{"formula": "Cl₃Gd₂N", "sg": "Pbcn", "xc": "r²SCAN", "root-mean-square displacement of gadolinium atoms along a at 298 K [Å]": 0.082, "b-axis RMS displacement of Gd at 298 K [Å]": 0.085, "root-mean-square displacement of gadolinium along the c axis at 298 K [Å]": 0.087, "root-mean-square displacement of nitrogen atoms along a at 298 K [Å]": 0.085, "b-axis RMS displacement of N at 298 K [Å]": 0.091, "root-mean-square displacement of nitrogen along the c axis at 298 K [Å]": 0.083}
{"formula": "NS₃Y₃", "sg": "Pnma", "xc": "r²SCAN", "root-mean-square displacement of yttrium atoms along a at 298 K [Å]": 0.083, "b-axis RMS displacement of Y at 298 K [Å]": 0.075, "root-mean-square displacement of yttrium along the c axis at 298 K [Å]": 0.085, "root-mean-square displacement of nitrogen atoms along a at 298 K [Å]": 0.084, "b-axis RMS displacement of N at 298 K [Å]": 0.079, "root-mean-square displacement of nitrogen along the c axis at 298 K [Å]": 0.078}
{"formula": "P₂S₆Sr₂", "sg": "P2₁/c", "xc": "r²SCAN", "root-mean-square displacement of strontium atoms along a at 298 K [Å]": 0.129, "b-axis RMS displacement of Sr at 298 K [Å]": 0.116, "root-mean-square displacement of strontium along the c axis at 298 K [Å]": 0.119, "root-mean-square displacement of phosphorus atoms along a at 298 K [Å]": 0.104, "b-axis RMS displacement of P at 298 K [Å]": 0.099, "root-mean-square displacement of phosphorus along the c axis at 298 K [Å]": 0.101}
{"formula": "BMg₂N₃Zn", "sg": "P6₃/mmc", "xc": "r²SCAN", "root-mean-square displacement of magnesium along the c axis at 298 K [Å]": 0.074, "r.m.s. amplitude of thermal vibration of Mg transverse to the c-axis at T = 298 K [Å]": 0.084, "root-mean-square displacement of zinc along the c axis at 298 K [Å]": 0.089, "r.m.s. amplitude of thermal vibration of Zn transverse to the c-axis at T = 298 K [Å]": 0.079, "root-mean-square displacement of boron along the c axis at 298 K [Å]": 0.079, "r.m.s. amplitude of thermal vibration of B transverse to the c-axis at T = 298 K [Å]": 0.083}
{"formula": "Ca₄Hf₄O₁₁", "sg": "Pm", "xc": "r²SCAN", "root-mean-square displacement of oxygen atoms along a at 298 K [Å]": 0.083, "b-axis RMS displacement of O at 298 K [Å]": 0.096, "root-mean-square displacement of oxygen along the c axis at 298 K [Å]": 0.083}
{"formula": "As₄Hg₂SiSn", "sg": "I4̄", "xc": "r²SCAN+rVV10", "root-mean-square displacement of arsenic along the c axis at 298 K [Å]": 0.125, "r.m.s. amplitude of thermal vibration of As transverse to the c-axis at T = 298 K [Å]": 0.113}
{"formula": "BBa₂Cl₁₇Zr₆", "sg": "I4/m", "xc": "r²SCAN+rVV10", "root-mean-square displacement of barium along the c axis at 298 K [Å]": 0.127, "r.m.s. amplitude of thermal vibration of Ba transverse to the c-axis at T = 298 K [Å]": 0.163, "root-mean-square displacement of zirconium along the c axis at 298 K [Å]": 0.090, "r.m.s. amplitude of thermal vibration of Zr transverse to the c-axis at T = 298 K [Å]": 0.098, "root-mean-square displacement of boron along the c axis at 298 K [Å]": 0.085, "r.m.s. amplitude of thermal vibration of B transverse to the c-axis at T = 298 K [Å]": 0.096}
{"formula": "ClIPb", "sg": "Pnma", "xc": "r²SCAN+rVV10", "root-mean-square displacement of chlorine atoms along a at 298 K [Å]": 0.126, "b-axis RMS displacement of Cl at 298 K [Å]": 0.129, "root-mean-square displacement of chlorine along the c axis at 298 K [Å]": 0.131}
{"formula": "CrF₆Ga", "sg": "R3̄", "xc": "r²SCAN+U", "root-mean-square displacement of gallium along the c axis at 298 K [Å]": 0.068, "r.m.s. amplitude of thermal vibration of Ga transverse to the c-axis at T = 298 K [Å]": 0.072, "root-mean-square displacement of chromium along the c axis at 298 K [Å]": 0.065, "r.m.s. amplitude of thermal vibration of Cr transverse to the c-axis at T = 298 K [Å]": 0.069, "root-mean-square displacement of fluorine along the c axis at 298 K [Å]": 0.099, "r.m.s. amplitude of thermal vibration of F transverse to the c-axis at T = 298 K [Å]": 0.095}
{"formula": "rhombohedral perovskite Br₃CsGe", "xc": "r²SCAN+rVV10", "root-mean-square displacement of cesium along the c axis at 298 K [Å]": 0.223, "r.m.s. amplitude of thermal vibration of Cs transverse to the c-axis at T = 298 K [Å]": 0.200, "root-mean-square displacement of germanium along the c axis at 298 K [Å]": 0.133, "r.m.s. amplitude of thermal vibration of Ge transverse to the c-axis at T = 298 K [Å]": 0.136, "root-mean-square displacement of bromine along the c axis at 298 K [Å]": 0.207, "r.m.s. amplitude of thermal vibration of Br transverse to the c-axis at T = 298 K [Å]": 0.197}
{"formula": "Ga₄GeSb₂Te", "sg": "I4̄2m", "xc": "r²SCAN+rVV10", "root-mean-square displacement of tellurium along the c axis at 298 K [Å]": 0.097, "r.m.s. amplitude of thermal vibration of Te transverse to the c-axis at T = 298 K [Å]": 0.097}
{"formula": "monoclinic ErHO₂", "xc": "r²SCAN", "root-mean-square displacement of erbium atoms along a at 298 K [Å]": 0.066, "b-axis RMS displacement of Er at 298 K [Å]": 0.060, "root-mean-square displacement of erbium along the c axis at 298 K [Å]": 0.062, "root-mean-square displacement of oxygen atoms along a at 298 K [Å]": 0.076, "b-axis RMS displacement of O at 298 K [Å]": 0.088, "root-mean-square displacement of oxygen along the c axis at 298 K [Å]": 0.078}
{"formula": "As₃Ca₃Ga", "sg": "Pnma", "xc": "r²SCAN", "root-mean-square displacement of arsenic atoms along a at 298 K [Å]": 0.094, "b-axis RMS displacement of As at 298 K [Å]": 0.089, "root-mean-square displacement of arsenic along the c axis at 298 K [Å]": 0.096}
{"formula": "LaO₆RuSr₂", "sg": "P2₁/c", "xc": "r²SCAN", "root-mean-square displacement of strontium atoms along a at 298 K [Å]": 0.094, "b-axis RMS displacement of Sr at 298 K [Å]": 0.090, "root-mean-square displacement of strontium along the c axis at 298 K [Å]": 0.096, "root-mean-square displacement of lanthanum atoms along a at 298 K [Å]": 0.077, "b-axis RMS displacement of La at 298 K [Å]": 0.073, "root-mean-square displacement of lanthanum along the c axis at 298 K [Å]": 0.080}
{"formula": "alpha-AlBaF₅", "xc": "r²SCAN", "root-mean-square displacement of fluorine atoms along a at 298 K [Å]": 0.115, "b-axis RMS displacement of F at 298 K [Å]": 0.113, "root-mean-square displacement of fluorine along the c axis at 298 K [Å]": 0.105}
{"formula": "RbErO2", "sg": "R-3m", "xc": "r²SCAN", "root-mean-square displacement of rubidium along the c axis at 298 K [Å]": 0.099, "r.m.s. amplitude of thermal vibration of Rb transverse to the c-axis at T = 298 K [Å]": 0.104, "root-mean-square displacement of erbium along the c axis at 298 K [Å]": 0.073, "r.m.s. amplitude of thermal vibration of Er transverse to the c-axis at T = 298 K [Å]": 0.061, "root-mean-square displacement of oxygen along the c axis at 298 K [Å]": 0.082, "r.m.s. amplitude of thermal vibration of O transverse to the c-axis at T = 298 K [Å]": 0.077}
{"formula": "MnAl2O4", "sg": "Imma", "xc": "r²SCAN+U", "root-mean-square displacement of manganese atoms along a at 298 K [Å]": 0.070, "b-axis RMS displacement of Mn at 298 K [Å]": 0.066, "root-mean-square displacement of manganese along the c axis at 298 K [Å]": 0.068, "root-mean-square displacement of aluminum atoms along a at 298 K [Å]": 0.064, "b-axis RMS displacement of Al at 298 K [Å]": 0.059, "root-mean-square displacement of aluminum along the c axis at 298 K [Å]": 0.057}
{"formula": "LaLuO₃", "sg": "Pnma", "xc": "r²SCAN", "root-mean-square displacement of lanthanum atoms along a at 298 K [Å]": 0.072, "b-axis RMS displacement of La at 298 K [Å]": 0.084, "root-mean-square displacement of lanthanum along the c axis at 298 K [Å]": 0.077, "root-mean-square displacement of lutetium atoms along a at 298 K [Å]": 0.062, "b-axis RMS displacement of Lu at 298 K [Å]": 0.064, "root-mean-square displacement of lutetium along the c axis at 298 K [Å]": 0.063}
{"formula": "Cu₂FeS₄Sn", "sg": "P4̄2m", "xc": "r²SCAN", "root-mean-square displacement of copper along the c axis at 298 K [Å]": 0.126, "r.m.s. amplitude of thermal vibration of Cu transverse to the c-axis at T = 298 K [Å]": 0.122, "root-mean-square displacement of iron along the c axis at 298 K [Å]": 0.106, "r.m.s. amplitude of thermal vibration of Fe transverse to the c-axis at T = 298 K [Å]": 0.098, "root-mean-square displacement of tin along the c axis at 298 K [Å]": 0.095, "r.m.s. amplitude of thermal vibration of Sn transverse to the c-axis at T = 298 K [Å]": 0.092}
{"formula": "Ba₂CuGaS₄", "sg": "P2₁/m", "xc": "r²SCAN", "root-mean-square displacement of barium atoms along a at 298 K [Å]": 0.102, "b-axis RMS displacement of Ba at 298 K [Å]": 0.145, "root-mean-square displacement of barium along the c axis at 298 K [Å]": 0.088, "root-mean-square displacement of copper atoms along a at 298 K [Å]": 0.119, "b-axis RMS displacement of Cu at 298 K [Å]": 0.149, "root-mean-square displacement of copper along the c axis at 298 K [Å]": 0.118}
{"formula": "Al₄O₇Sr", "sg": "C2/c", "xc": "r²SCAN", "root-mean-square displacement of strontium atoms along a at 298 K [Å]": 0.095, "b-axis RMS displacement of Sr at 298 K [Å]": 0.079, "root-mean-square displacement of strontium along the c axis at 298 K [Å]": 0.084, "root-mean-square displacement of aluminum atoms along a at 298 K [Å]": 0.072, "b-axis RMS displacement of Al at 298 K [Å]": 0.069, "root-mean-square displacement of aluminum along the c axis at 298 K [Å]": 0.067}
{"formula": "O₁₂PtSr₄Ti₃", "sg": "P4/m", "xc": "r²SCAN", "root-mean-square displacement of strontium along the c axis at 298 K [Å]": 0.083, "r.m.s. amplitude of thermal vibration of Sr transverse to the c-axis at T = 298 K [Å]": 0.083, "root-mean-square displacement of platinum along the c axis at 298 K [Å]": 0.045, "r.m.s. amplitude of thermal vibration of Pt transverse to the c-axis at T = 298 K [Å]": 0.045, "root-mean-square displacement of titanium along the c axis at 298 K [Å]": 0.071, "r.m.s. amplitude of thermal vibration of Ti transverse to the c-axis at T = 298 K [Å]": 0.063}
{"formula": "BaCaTi2O6", "sg": "Amm2", "xc": "r²SCAN", "root-mean-square displacement of barium atoms along a at 298 K [Å]": 0.068, "b-axis RMS displacement of Ba at 298 K [Å]": 0.076, "root-mean-square displacement of barium along the c axis at 298 K [Å]": 0.074, "root-mean-square displacement of calcium atoms along a at 298 K [Å]": 0.100, "b-axis RMS displacement of Ca at 298 K [Å]": 0.081, "root-mean-square displacement of calcium along the c axis at 298 K [Å]": 0.094}
{"formula": "B₂LaRu₃", "sg": "P6/mmm", "xc": "r²SCAN", "root-mean-square displacement of lanthanum along the c axis at 298 K [Å]": 0.068, "r.m.s. amplitude of thermal vibration of La transverse to the c-axis at T = 298 K [Å]": 0.126, "root-mean-square displacement of ruthenium along the c axis at 298 K [Å]": 0.068, "r.m.s. amplitude of thermal vibration of Ru transverse to the c-axis at T = 298 K [Å]": 0.063, "root-mean-square displacement of boron along the c axis at 298 K [Å]": 0.068, "r.m.s. amplitude of thermal vibration of B transverse to the c-axis at T = 298 K [Å]": 0.079}
{"formula": "Ba2In2O5", "sg": "C2/m", "xc": "r²SCAN", "root-mean-square displacement of oxygen atoms along a at 298 K [Å]": 0.107, "b-axis RMS displacement of O at 298 K [Å]": 0.096, "root-mean-square displacement of oxygen along the c axis at 298 K [Å]": 0.112}
{"formula": "Mg5CdO6", "sg": "C2/m", "xc": "r²SCAN", "root-mean-square displacement of magnesium atoms along a at 298 K [Å]": 0.069, "b-axis RMS displacement of Mg at 298 K [Å]": 0.068, "root-mean-square displacement of magnesium along the c axis at 298 K [Å]": 0.068, "root-mean-square displacement of cadmium atoms along a at 298 K [Å]": 0.062, "b-axis RMS displacement of Cd at 298 K [Å]": 0.061, "root-mean-square displacement of cadmium along the c axis at 298 K [Å]": 0.063}
{"formula": "B₂Se₇Tl₂", "sg": "C2/c", "xc": "r²SCAN+rVV10", "root-mean-square displacement of selenium atoms along a at 298 K [Å]": 0.155, "b-axis RMS displacement of Se at 298 K [Å]": 0.157, "root-mean-square displacement of selenium along the c axis at 298 K [Å]": 0.153}
{"formula": "NiPt₂Se₆", "sg": "C2/m", "xc": "r²SCAN+rVV10", "root-mean-square displacement of nickel atoms along a at 298 K [Å]": 0.102, "b-axis RMS displacement of Ni at 298 K [Å]": 0.078, "root-mean-square displacement of nickel along the c axis at 298 K [Å]": 0.086, "root-mean-square displacement of platinum atoms along a at 298 K [Å]": 0.097, "b-axis RMS displacement of Pt at 298 K [Å]": 0.068, "root-mean-square displacement of platinum along the c axis at 298 K [Å]": 0.084}
{"formula": "Ba2Y(BO3)2Cl", "sg": "P21/m", "xc": "r²SCAN", "root-mean-square displacement of chlorine atoms along a at 298 K [Å]": 0.111, "b-axis RMS displacement of Cl at 298 K [Å]": 0.147, "root-mean-square displacement of chlorine along the c axis at 298 K [Å]": 0.168}
{"formula": "CuGd₂O₄", "sg": "Cmce", "xc": "r²SCAN", "root-mean-square displacement of gadolinium atoms along a at 298 K [Å]": 0.075, "b-axis RMS displacement of Gd at 298 K [Å]": 0.072, "root-mean-square displacement of gadolinium along the c axis at 298 K [Å]": 0.074, "root-mean-square displacement of copper atoms along a at 298 K [Å]": 0.083, "b-axis RMS displacement of Cu at 298 K [Å]": 0.064, "root-mean-square displacement of copper along the c axis at 298 K [Å]": 0.063}
{"formula": "AlBa₂LiS₄", "sg": "P2₁/m", "xc": "r²SCAN+rVV10", "root-mean-square displacement of aluminum atoms along a at 298 K [Å]": 0.089, "b-axis RMS displacement of Al at 298 K [Å]": 0.096, "root-mean-square displacement of aluminum along the c axis at 298 K [Å]": 0.091, "root-mean-square displacement of sulfur atoms along a at 298 K [Å]": 0.105, "b-axis RMS displacement of S at 298 K [Å]": 0.131, "root-mean-square displacement of sulfur along the c axis at 298 K [Å]": 0.102}
{"formula": "O₁₈Ru₇Sr₂", "sg": "P1̄", "xc": "r²SCAN", "root-mean-square displacement of strontium atoms along a at 298 K [Å]": 0.097, "b-axis RMS displacement of Sr at 298 K [Å]": 0.107, "root-mean-square displacement of strontium along the c axis at 298 K [Å]": 0.120, "root-mean-square displacement of ruthenium atoms along a at 298 K [Å]": 0.058, "b-axis RMS displacement of Ru at 298 K [Å]": 0.056, "root-mean-square displacement of ruthenium along the c axis at 298 K [Å]": 0.059}